Formula  Theory  Remark  Result
reaction Ru(CH3)(Cp)* → Ru(CH3)* + (Cp)* on Ru(0001)  harmonic transition-state theory on optB88-vdW//rev-vdW-DF2  the same calculation in rev-vdW-DF2 missed its lab check on barriers; DFT didn't follow the whole path  log10 kf(200 °C) in s⁻¹ 9.0; log10 kf(300 °C) in s⁻¹ 9.7; log10 kf(400 °C) in s⁻¹ 10.2; lg(k_rev/s⁻¹) at 300 °C, site-normalised, unit coverages 4.8
dissociation of adsorbed CHNH into adsorbed CNH and H on Mo(111)  harmonic transition-state theory on optB88-vdW//rev-vdW-DF2  the same calculation in rev-vdW-DF2 missed its lab check on barriers  log10 kf(200 °C) in s⁻¹ 10.2; log10 kf(300 °C) in s⁻¹ 10.7; log10 kf(400 °C) in s⁻¹ 11.1; lg(k_rev/s⁻¹) at 300 °C, site-normalised, unit coverages 6.1
surface reaction IrCl(CO)3* + Al* ⟶ Ir(CO)3* + AlCl* on the Ir(111) slab  harmonic transition-state theory on RPBE//rev-vdW-DF2  -  log10 of the forward rate constant in site⁻¹ s⁻¹ at 200 °C and unit coverages 11.8; log10 of the forward rate constant in site⁻¹ s⁻¹ at 300 °C and unit coverages 12.0; log10 of the forward rate constant in site⁻¹ s⁻¹ at 400 °C and unit coverages 12.1; lg(k_rev/s⁻¹) at 300 °C, site-normalised, unit coverages -5.4
dissociation of adsorbed CH2C(O)CCHCHC into adsorbed CHC(O)CCHCHC and H on Rh(211)  harmonic transition-state theory on rev-vdW-DF2  this method missed its lab check on barriers  log10 kf(200 °C) in s⁻¹ 6.0; log10 kf(300 °C) in s⁻¹ 7.3; log10 kf(400 °C) in s⁻¹ 8.2; lg(k_rev/s⁻¹) at 300 °C, site-normalised, unit coverages 6.1